Computed values

When the (201) Cd4Au2Ac surface (space group P42/mnm, tetragonal) is calculated with r2SCAN, the surface energy is 0.8 J/m². We ran r2SCAN on the (101) LiBSe2 surface (space group I-42d, tetragonal) and found that its surface energy is 0.4 J/m². We ran r2SCAN on the (010) surface of Fe3Pt13 (space group Amm2) and found that its surface energy is 1.6 J/m². When the (0001) InRu3V2 surface (space group P-3m1, trigonal) is calculated with r2SCAN, the surface energy is 1.8 J/m². We ran r2SCAN on the (21-31) Ga2Co15Y2 surface (space group R-3m, rhombohedral) and found that its surface energy is 2.1 J/m². We ran r2SCAN on the (311) surface of MnV2O4 (space group Fd-3m) and found that its surface energy is 1.4 J/m². When the (001) Au5Pd7 surface (space group C2/m, monoclinic) is calculated with r2SCAN, the surface energy is 1.2 J/m². When the (310) rutile IrO2 surface is calculated with r2SCAN, the surface energy is 2.3 J/m². When the (201) InZnAgTe3 surface (space group C2221, orthorhombic) is calculated with r²SCAN+rVV10, the surface energy is 0.5 J/m². When the (110) InAgTe2 surface (space group I-42d, tetragonal) is calculated with r2SCAN, the surface energy is 0.3 J/m². When the (001) AlCoFe6 surface (space group P4/mmm, tetragonal) is calculated with r2SCAN, the surface energy is 2.3 J/m². We ran r2SCAN on the (100) surface of Ca3AlAs3 (space group Pnma) and found that its surface energy is 0.5 J/m². We ran r2SCAN on the (100) surface of CdZn7Sn8As16 (space group I-4) and found that its surface energy is 0.7 J/m². We ran r²SCAN+rVV10 on the (113) Sn8CoCd7Cu16Te16S16 surface (space group Fmm2, orthorhombic) (remark: may be polar) and found that its surface energy is 0.5 J/m². We ran r²SCAN+rVV10 on the (103) ZnCdMg2Se4 surface (space group I-42m, tetragonal) and found that its surface energy is 0.7 J/m². When the (010) surface of CuMgP2O7 (space group P-1) is calculated with r²SCAN+U+rVV10 (remark: perhaps lowered by a distortion), the surface energy is 0.7 J/m².